Calculated properties

Task: estimate the rev-vdW-DF2 result for the band of the scissor of NH2 bonded to N and Ru (one mode per cell) at the reacting site after the step O-Ru(EtCp)* + N2H4 → O-Ru(NHNH2)* + EtCpH (earlier: Ru(EtCp)(dmpd) binds at O-H and loses dmpd as Hdmpd; dmpd = 2,4-dimethylpentadienyl) on Q³ α-cristobalite SiO2(101) surface (4.9 SiOH nm⁻²) (1.6 nm² cell) (remark: not checked against measurements; the product may have lower forms).
Answer: IR intensity per cell from the dynamic dipole normal to the surface 2.3 km/mol